Computed values

HfVS2Te2, sheet
functional: rVV10
magnetization M: 0.2 μB per atom

LaTa2Ir2 [I4/mmm], Au substituting for Ir, 1 in 10
functional: GAM
near-Fermi-level density of states (DOS, window half-width ≈ 0.4 eV): 0.794 states/eV per atom

HgAsP [P3m1, #156], (11-20) slab, 7.0 Å slab
functional: HISS
CBM depth below vacuum: 4.6 eV

IrSr2Ba2S6 [R32, #155]
functional: r2SCAN
mixing enthalpy with respect to R-3c Ba4IrS6 and R-3c Sr4IrS6: 14.70 meV/atom

ZrMo4, (100) film, about 7 Å thick ({210} on the underlying cubic axes)
functional: HSE06
near-Fermi-level density of states (DOS, window half-width ≈ 0.2 eV): 0.639 states/eV per atom

Cu4Pt5 [I4/mmm, #139], (110) slab, 11.4 Å slab
functional: MGGAC
calculated energy band gap: 0.0 eV

NiRb2Cl5 [I4mm, #107], (100) slab, 14.1 Å slab
functional: r2SCAN+rVV10
CBM depth below vacuum: 6.0 eV

Mg2SeI2 [P-3m1, #164], freestanding sheet, 2L
functional: PBEsol+D3(BJ)
calculated energy band gap: 2.5 eV

Cs2PtCl2Br2 [Pmm2], neutral Br vacancy, 28-atom cell
functional: HSEsol
calculated max. energy gap near EF: 2.390 eV
calculated HOMO-LUMO energy gap ΔEHL: 2.390 eV
total magnetic moment per cell: 1 μB
maximum local spin moment: 0.579 μB

TaCo2Ni [P4/mmm], neutral Ni vacancy, 32-atom cell
functional: r2SCAN+rVV10
near-Fermi-level density of states (DOS, window half-width ≈ 0.4 eV): 0.423 states/eV per atom
spin polarisation near the Fermi level: -62.28 %
total magnetic moment per cell: 6.871 μB
maximum local spin moment: 0.671 μB

Ni3Pt2B2 [C2/m, #12], (110) slab, 8.4 Å slab
functional: r2SCAN
average distance from each atom to its closest neighbor: 2.032 Å
extent of the slab's atomic coordinates along the surface normal: 7.281 Å
shortest nearest-neighbor distance: 1.945 Å

Cd5SSeTe3 [Cm, #8]
functional: HSE06
calculated min. direct gap: 1.192 eV